First-principles data

Ni₄LaB (P6/mmm), carbon-on-boron substitution, 1 out of 6 by HSE06 => DOS near EF (about ±0.4 eV) 0.362 states/eV per atom